Computed values

compound & space group & theory & atomic volume [Å3/atom] \\
\hline
Mn6BSiGe & P-6 & MACE-MPA-0 (machine-learned potential) & 11.3 \\
LiFeCl4 & I-4 & DFT-PBEsol & 26.3 \\